First-principles data

1. anti-Ruddlesden-Popper Sr4Sb2O in I4/mmm, no. 139: SevenNet-l3i5+D3(BJ) (machine-learned potential) lowest optical-branch frequency at the BZ center (negative for an imaginary mode) -44.38 cm⁻¹